DFT results

HSE run on rhombohedral NaYTl2Cl6 [R-3], neutral thallium-on-yttrium antisite, 40-atom cell, from the pure elements finished: formation energy E_f = 7.19 eV
GGA-PBEsol run on hexagonal Sc3GeN2 [P63/mmc], neutral missing scandium atom (6-fold site), 36-atom cell, from the pure elements finished: formation energy E_f = 5.06 eV
rev-vdW-DF2 run on monoclinic Cd4Zn2Se5Te [Cm], neutral hydrogen interstitial defect, 36-atom cell, from the pure elements (remark: doubtful: it includes the strain energy of another functional's geometry) finished: formation energy E_f = 2.00 eV
optPBE-vdW run on La2AgAu3Sn4 [P-4m2], neutral Au-on-La antisite, 30-atom cell, from the pure elements (remark: doubtful: it includes the strain energy of another functional's geometry) finished: formation energy E_f = 3.44 eV
GGA-PBEsol run on monoclinic Co2AgCu [Cm], neutral copper-on-cobalt antisite (next to 9 Co and 3 Cu), 36-atom cell, from the pure elements finished: formation energy E_f = 0.25 eV
GGA-PBEsol run on rhombohedral InGaSb2 [R3m], neutral indium-on-gallium antisite (site 1 of 2), 32-atom cell, from the pure elements finished: formation energy E_f = 0.07 eV
GGA-PBEsol run on Mg2CdZnS4 [P3m1], neutral Mg interstitial, 48-atom cell, from the pure elements finished: formation energy E_f = 1.14 eV
r2SCAN+SOC run on trigonal LaPdCd [P31m], neutral native palladium interstitial, 27-atom cell, from the pure elements (remark: doubtful: it includes the strain energy of another functional's geometry) finished: formation energy E_f = 0.63 eV
r2SCAN+rVV10 run on orthorhombic KNa2P [Pmmn], neutral native phosphorus interstitial, 32-atom cell, from the pure elements (remark: doubtful: it includes the strain energy of another functional's geometry) finished: formation energy E_f = 0.20 eV
r²SCAN run on cubic cadmium oxide [Pm-3n], neutral missing cadmium atom, 24-atom cell, Cd-rich finished: formation energy E_f = 5.28 eV
GGA-PBEsol run on tetragonal KNaLi2S2 [P4mm], neutral missing lithium atom, 24-atom cell, from the pure elements finished: formation energy E_f = 3.24 eV
r²SCAN run on La2RhGe [Amm2], neutral Rh vacancy, 24-atom cell, from the pure elements finished: formation energy E_f = 1.35 eV
LDA run on monoclinic Zn6SeTe5 [Pm], neutral zinc-on-tellurium antisite (site 2 of 5), 24-atom cell, from the pure elements (remark: doubtful: it includes the strain energy of another functional's geometry) finished: formation energy E_f = 3.51 eV
HSE run on rhombohedral Ag3Cu4 [R3], neutral missing silver atom, 28-atom cell, Ag-rich (remark: doubtful: it includes the strain energy of another functional's geometry) finished: formation energy E_f = 0.63 eV
HSE run on tetragonal MoRu4Al3 [P4/mmm], neutral missing ruthenium atom, 32-atom cell, from the pure elements (remark: doubtful: it includes the strain energy of another functional's geometry) finished: formation energy E_f = 2.97 eV
r²SCAN run on Pt5AlSi [P4/mmm], neutral Pt vacancy (12-fold site), 28-atom cell, from the pure elements (remark: doubtful) finished: formation energy E_f = 1.08 eV